{"formula": "(111) surface of silicon with every outermost atom terminated by a single bromine atom", "case": "etch step (*Si)3SiBr + H2O(g) + H2O(g) → (*Si)3Si(OH) + HBr(g) + H2O(g) (H2O replacing Br, with a second H2O as the proton's relay), 1.15 nm² surface cell", "xc": "transition-state theory on HSE06-D3(BJ)//r2SCAN+rVV10 with a CCSD(T) cluster correction", "remark": "r2SCAN+rVV10 missed its lab check on barriers", "log10 of the rate constant of crossing the barrier in s⁻¹ (from the adsorbed state, 25 °C)": -21.9, "log10 of the rate constant of crossing the barrier in s⁻¹ (from the adsorbed state, 250 °C)": -9.4, "log10 of the rate constant of crossing the barrier in s⁻¹ (from the adsorbed state, 600 °C)": -2.9}
{"formula": "amorphous In-Ga-O with In:Ga = 1:1", "case": "O atom (bonded to 2 In and 1 Ga; 3.17 Å from the defect) at interstitial H (charge -1; as a hydroxyl; nearest metals Ga at 2.3 Å, Ga at 2.5 Å, In at 2.5 Å, In at 3.2 Å and In at 3.2 Å)", "xc": "r2SCAN meta-GGA", "remark": "such values missed their lab check; a learned potential made the glass; metals trap two of the electrons, and in HSE06 such forms are almost never as stable as charge +1; includes a lasting rearrangement of the glass", "quadrupole coupling C_Q of ¹⁷O [MHz]": 5.50, "field-gradient asymmetry η": 0.35}
{"formula": "an extra N atom in amorphous W2C", "case": "in one cell, at the highest saddle of the easiest endless path, with nearby atoms C 1.84, W 2.05, W 2.07, W 2.11, W 2.13, W 2.59 Å away", "xc": "r2SCAN meta-GGA", "remark": "a learned potential made the glass", "Bader charge of N [e]": -1.28, "rough partial volume of N [Å³]": 5.3, "largest displacement of a host atom (one of C) [Å]": 1.04}
{"formula": "amorphous InGaZnO_x (In/Ga/Zn molar ratio 2/3/1)", "case": "In atom (bonded to 5 O at 2.11 to 2.19 Å), defect-free, melt-quenched sample 6", "xc": "LAK on r2SCAN geometries", "remark": "such values missed their lab check, which had only other elements; a learned potential made the glass", "quadrupole coupling C_Q of ¹¹⁵In [MHz]": 312}
{"formula": "bare Al(111)", "case": "band of the C-C stretch of CH bonded to two C (mixed with the bend of CH bonded to two C; the 3rd highest in wavenumber of 4 such; one mode per cell) at the reacting site after the step RuCp2 → Ru(C5H5)* + C5H5*, 1.1 nm² cell", "xc": "GGA-PBEsol", "remark": "not checked against measurements; the product may have lower forms", "infrared intensity (per cell, field normal to the surface) [km/mol]": 0.1}
{"formula": "substitutional C on an O site with added H near the amorphous HfO2/amorphous InGaZn4O7 interface", "case": "depth in a-InGaZn4O7 = 3.7 Å, relative to interface 1", "xc": "HSE06 hybrid DFT", "remark": "one site in one model; includes a wider rearrangement of the stack; an unsure charge correction; not checked against measurements", "binding energy (positive if bound) relative to a free H atom (charge +4 before and after) [eV]": 0.74}
{"formula": "Si–Sn oxidation by HO2⁻(aq) in SiGeSn modeled as the SiH2(OH)-SnH3 cluster", "case": "multistep oxidation in 1 M etchant with 3 extra explicit solvent waters", "xc": "LC-ωPBE-D3(BJ)/SMD//B3LYP-D4", "remark": "this method missed its lab check", "Gibbs energy barrier at 25 °C (largest rise from the reactants or any minimum reached first) [kJ/mol]": 44.9, "log10 of the Eyring rate per bond in s⁻¹ (25 °C, 1 mol/L of etchant)": 4.9}
{"formula": "clean Co(0001)", "case": "ordered monolayer of the alcohol C18H38O (R-OH → RO* + ½ H2, R = octadecyl), molecules packed at 5.44 per nm², 2 to a cell", "xc": "optB88-vdW on rev-vdW-DF2 geometries", "remark": "not checked against measurements; uncertain by about 0.2 μB", "change in the ferromagnetic slab's spin moment on coating [μB per molecule]": -0.1}
{"formula": "gaseous Hf(NHtBu)(OMe)3⁺", "case": "doublet, cation of: (tert-butylamido)trimethoxohafnium", "xc": "ωB97X-D3(BJ)", "Hirshfeld charge on the Hf atom [e]": 0.91, "Hirshfeld charge on the tert-butylamido ligand [e]": 0.48, "Hirshfeld charge on each methoxo ligand [e]": -0.13, "Hirshfeld spin population on the Hf atom": 0.03, "Hirshfeld spin population on the tert-butylamido ligand": 0.94, "Hirshfeld spin population on each methoxo ligand": 0.02}
{"formula": "Si3H8* → SiH3SiH2* + SiH3* on Co-precovered, Si-terminated CoSi2(111) (5.4 Co/nm²)", "case": "surface cell area 1.12 nm²", "xc": "r2SCAN+rVV10//rev-vdW-DF2", "remark": "not checked against measurements; may include the slab's own magnetism; a pose with a barely broken bond is lower; an adsorbed state may be short-lived; it may split as it lands", "reaction energy (each species adsorbed separately) [eV]": -2.71}
{"formula": "F_O defect in a-In-Ga-Zn-O with a cation ratio of In:Ga:Zn = 3:2:1", "case": "O site with d(O–Ga) = 1.84 Å and d(O–In) = 2.08, 2.11 Å in the defect-free cell", "xc": "HSE06 hybrid DFT", "remark": "a learned potential made the glass; not checked against measurements; one site in one model", "Fermi level, counted upwards from the conduction band minimum, at which the ion takes two electrons and parts into a neutral O vacancy and a distant ion (charge +1) [eV]": 0.70}
{"formula": "amorphous InGaZnO_x (In/Ga/Zn molar ratio 10/1/1)", "case": "O atom (bonded to 4 In at 2.14 to 2.32 Å), defect-free, melt-quenched sample 6", "xc": "r2SCAN with semicore states", "remark": "such values missed their lab check; a learned potential made the glass", "quadrupole coupling C_Q of ¹⁷O [MHz]": -2.70}
{"formula": "Zn at the Σ3 (112)[1-10] symmetric tilt grain boundary (coherent twin) in bcc W", "case": "substituting for W, 2.71 solute atoms per nm²", "xc": "r2SCAN + Landauer transport", "remark": "this method missed its lab check on pure metals' clean boundaries; the functionals differ widely on the added resistance; may not be converged", "specific resistance added to the clean boundary's [fΩ m²]": 0.409, "specific resistance [fΩ m²]": 1.40, "mean electron reflection probability [%]": 54.0, "Landauer conductance per area [×10¹⁵ S/m²]": 0.3847}
{"formula": "amorphous La2Si2O7", "case": "one N2 molecule, at one cell's bottleneck, centred 1.68 Å from the nearest atom of the undisturbed glass, closest contact N to O 2.44 Å", "xc": "r2SCAN on r2SCAN+rVV10 geometries", "remark": "not checked against measurements; a learned potential made the glass; bonds of the glass change; what the saddle joins is unconfirmed; the barrier is only a lower bound for its path; one of the path's saddles is unconfirmed, so the barrier may be too low", "barrier to permeation (highest point of the easiest path through the glass, relative to the free gas) [eV]": 2.52, "barrier to diffusion (highest point of the easiest path through the glass, relative to the lowest site) [eV]": 1.84}
{"formula": "Si3Ge (P-4m2) with N on 0.694% of the Si sites (2.5×10²⁰ cm⁻³)", "case": "ordered alloy, periodic array of neutral dopants, site beside 4 Si, at the undoped r2SCAN lattice, site symmetry m, no spin-orbit coupling", "xc": "r2SCAN meta-GGA", "remark": "not checked against measurements", "share of the conduction band edge on N [%]": 0.0, "spin splitting of the conduction band edge (minority minus majority) [eV]": 0.004}
{"formula": "rutile SnO2", "sg": "P42/mnm", "case": "In on Sn's site, charge 0, spin 1/2, about Cs symmetry, nucleus: Sn with 6 O at 2.01 to 2.17 Å, 2.17 Å from the atom with the most spin", "xc": "PBEsol on HSE06 geometries", "net spin on the atom (in its Voronoi cell) [electrons]": -0.005}
{"formula": "amorphous Ga-Zn-O with Ga:Zn = 1:5", "case": "O atom (bonded to 4 Zn; 3.54 Å from the defect) at an O vacancy holding one H (charge -1; as H on metal; the missing O was bonded to 4 Zn; nearest metals Zn at 1.6 Å, Zn at 1.7 Å, Zn at 1.7 Å, Zn at 2.2 Å and Zn at 3.5 Å)", "xc": "LAK on r2SCAN geometries", "remark": "such values missed their lab check; a learned potential made the glass; metals trap two of the electrons, and in HSE06 such forms are almost never as stable as charge +1", "quadrupole coupling C_Q of ¹⁷O [MHz]": -3.01}
{"formula": "Ti", "sg": "P6_3/mmc, #194", "case": "vacancy-assisted Fe migration, Ti-site substitutional–vacancy pair, vacancy also on the Ti site", "xc": "optB86b-vdW on r2SCAN geometries", "remark": "the same calculation in r2SCAN missed its lab check on differences between solutes; a lower path may be missing", "activation energy of diffusion with equilibrium vacancies [eV]": 2.71, "activation energy of diffusion at a fixed vacancy concentration [eV]": 0.53}
{"formula": "amorphous Nb2O5", "case": "reaction Nb-O + NH3 → Nb-NH2 + H-O of one molecule with one Nb-O bond, at one 1.86 Å bond picked for a low product, with the attacked Nb bonded to 5 O, and the leaving O to 2 Nb at an angle of 110° to the bond, with the molecule beside it, before it reacts", "xc": "r2SCAN+rVV10", "remark": "a learned potential made the glass; other bonds change too", "distance from the attacked Nb to the leaving O [Å]": 1.86, "distance from the attacked Nb to the molecule's N [Å]": 2.19, "distance from the molecule's N to the transferred H [Å]": 1.03, "distance from the leaving O to the transferred H [Å]": 2.65}
{"formula": "YAG (Y3Al5O12)", "case": "Pd_i center", "xc": "DD-RSH-CAM", "distance from the Pd atom to its nearest neighbour, O (charge +4) [Å]": 1.93, "distance from the Pd atom to its nearest neighbour, O (charge +3) [Å]": 1.86, "distance from the Pd atom to its nearest neighbour, O (charge +2) [Å]": 1.89, "distance from the Pd atom to its nearest neighbour, O (charge +1) [Å]": 1.96, "distance from the Pd atom to its nearest neighbour, O (charge 0) [Å]": 1.99}
{"formula": "bond-breaking step H2O* → OH* + H* on fluorine-precovered iridium (211), 14.6 F nm⁻²", "case": "surface cell area 1.09 nm²", "xc": "r2SCAN+rVV10//rev-vdW-DF2", "remark": "not checked against measurements; the layer rearranges into a lower form than its reference; the layer rearranges into a higher form than its reference, and a lower one may exist; the layer has a lower arrangement that the search missed", "reaction energy (each species adsorbed separately) [eV]": 1.36}
{"formula": "the aqueous cleavage of the Sn-O bond of Sn(OH)F2-OSn(OH)3 (a cluster model of SnO2) by HF2⁻", "case": "3 further explicit waters, etchant at 1 mol/L, a path on which the metal first binds the new group", "xc": "ωB97M-V/SMD//B3LYP-D4", "remark": "this method missed its lab check; includes the metal's uptake of water; the metal may hold too few waters; forms with a further bridge, which can be much lower, were left out", "Gibbs energy of the reactant complex relative to the separated reactants (25 °C) [kJ/mol]": -139.6, "Gibbs energy of the first transition state relative to the separated reactants (Sn-F forms and H transfer, 25 °C) [kJ/mol]": -107.0, "Gibbs energy of the first intermediate relative to the separated reactants (with the bond whole and a new group other than water on the metal, 25 °C) [kJ/mol]": -177.1, "Gibbs energy of the second transition state relative to the separated reactants (Sn-F forms, Sn-O breaks and H transfer, 25 °C) [kJ/mol]": -114.5, "Gibbs energy of the second intermediate relative to the separated reactants (with the bond whole and a new group other than water on the metal, 25 °C) [kJ/mol]": -199.5, "Gibbs energy of the third transition state relative to the separated reactants (Sn-O forms and Sn-O breaks, 25 °C) [kJ/mol]": -121.4}
{"formula": "GaAs", "case": "Cl_As center, net magnetization 0 μB (q = +2), 1 μB (q = +1)", "xc": "HSE06 hybrid DFT", "remark": "one charge is never the lowest (negative U)", "mass-weighted displacement ΔQ between the charge states (+2/+1) [amu^½ Å]": 4.38, "largest displacement of an atom between the charge states (+2/+1) [Å]": 0.54}
{"formula": "Pt2Si", "sg": "I4/mmm, #139", "case": "free-standing (112) nanofilm (thickness 0.2 nm), 1 monolayer", "xc": "RPBE on rescaled r2SCAN geometries", "remark": "this method missed its lab check on elements' work functions", "work function [eV]": 5.48}
{"formula": "β-Si3N4", "sg": "P6_3/m, #176", "case": "Pd_Si center, charge -3, spin 1/2, about C1 symmetry, nucleus: N with 2 Si at 1.63 to 1.65 Å and 1 Pd at 2.01 Å, 2.01 Å from the atom with the most spin", "xc": "HSE06 hybrid DFT", "isotropic ¹⁴N hyperfine coupling a [MHz]": 7.66, "axial ¹⁴N hyperfine coupling b (A∥ = a + 2b) [MHz]": 2.14, "quadrupole coupling eQVzz/h of ¹⁴N [MHz]": -1.61, "field-gradient asymmetry η": 0.36, "net spin on the atom (in its Voronoi cell) [electrons]": 0.043, "net s spin on the atom (in its PAW sphere) [electrons]": 0.003}
{"formula": "amorphous In-Ga-Zn oxide (In:Ga:Zn = 3:1:1)", "case": "Zn atom (neighbours O at 1.94, 1.99 and 2.00 Å; H at 1.74 Å; nearest metal In at 2.85 Å; 1.74 Å from the defect) at an O vacancy holding one H (charge 0; as H on metal; the missing O was bonded to 2 In and 1 Zn; nearest metals In at 1.9 Å, Zn at 2.0 Å, In at 2.5 Å, Ga at 3.3 Å and In at 3.5 Å)", "xc": "HSE06 on r2SCAN geometries", "remark": "a learned potential made the glass; it may ionize in a larger cell; this form is never the stable one in HSE06", "net s spin on the atom (in its PAW sphere) [electrons]": 0.000, "net p spin on the atom (in its PAW sphere) [electrons]": 0.008, "net d spin on the atom (in its PAW sphere) [electrons]": 0.011}
{"formula": "(101) surface of α-cristobalite SiO2 with 4.9 chlorine atoms per square nanometer", "case": "etch step (*O)3SiCl + HF(g) + HF(g) → (*O)2SiClF + *OH + HF(g) (HF breaking the Si-O back bond, with a second HF as the proton's relay), 1.63 nm² surface cell", "xc": "RPBE//r2SCAN+rVV10", "remark": "not checked against measurements", "co-adsorption energy of both molecules before reaction (negative if bound) [eV]": 0.00, "reaction energy (from the separated reactants to the separated products) [eV]": 1.19, "reaction energy (from the separated reactants to the separated products, at the best site found) [eV]": 0.08, "reaction energy (from the separated reactants to the adsorbed products, before desorption) [eV]": 1.28}
{"formula": "ScAl", "sg": "Pm-3m, #221", "case": "vacancy-assisted La migration, begun from La on an Al site and an Al vacancy, lowest pair configuration with La relocated to an Sc site", "xc": "r2SCAN meta-GGA", "Bader charge of La (in the lowest state) [e]": 0.58, "magnetic moment of La (in the lowest state) [μB]": 0.04, "relaxation volume (in the lowest state) [Å³]": 21.6, "shortest La-Sc distance (in the lowest state) [Å]": 2.89, "shortest La-Al distance (in the lowest state) [Å]": 2.99}
{"formula": "O vacancy near the SiO2/Si0.5Ge0.5(001) interface, with Si0.5Ge0.5 strained to Si", "case": "5.7 Å into the amorphous SiO2 from interface 1, total charge 0, reaction: Si-Si + HF → Si-F + H-Si", "xc": "HISS", "remark": "one path at one site in one model; the reactants have a lower arrangement; not checked against measurements", "forward barrier [eV]": 1.35, "reaction energy (final less initial state) [eV]": -3.01}
{"formula": "gas-phase electron-impact dissociative ionization of SbCl3(THF) to SbCl2(THF)⁺ + Cl, with 2 electrons outgoing", "case": "thf: tetrahydrofuran", "xc": "r2SCAN-D4//ωB97X-D3(BJ)", "remark": "not checked against measurements", "thermochemical threshold energy at 0 K [eV]": 9.85}
{"formula": "freestanding (001)-oriented tetragonal Hf0.5Zr0.5O2 (P42/nmc) thin film with a thickness of 6 cation layers", "case": "indices in the a, b, c = 3.6, 3.6, 5.2 Å setting, Hf/Zr alternating plane by plane, after adsorption of 1 HF per side per 26 Å² cell", "xc": "HSE06 on r2SCAN+rVV10 geometries", "remark": "not checked against measurements; the film left that phase as it relaxed, and what it became depends on the search", "excess energy per surface area (mean of both faces, relative to the crystal and free HF at 0 K) [J/m²]": -0.235, "energy relative to the bulk monoclinic (P21/c) phase and free HF at 0 K [meV per cation]": 61.8}
{"formula": "(001)-(2×1) surface of Ge, clean away from the reaction site", "case": "reaction AsH2* → AsH* + H* (decomposition of an adsorbed fragment; the group's H moves to a surface Ge atom that is three or more bonds from its site, and its As atom bonds to a surface Ge atom that is two bonds from its site) at the two atoms of one dimer (Ge-AsH2 and Ge-H), 2.56 nm² surface cell", "xc": "RPBE//r2SCAN+rVV10", "remark": "not checked against measurements", "reaction energy (to the product, at the best site found) [eV]": -0.11}